## Cl substituting for Mo at the (114)[1-10] symmetric tilt grain boundary in C11b MoSi2, one solute atom per 0.81 nm²
DFT (PBEsol) results
remark: not checked against measurements; the solute relaxes over 1 Å off that site
solute segregation energy to the energetically preferred site from a substitutional site in bulk MoSi2 (negative if bound): -1.99 eV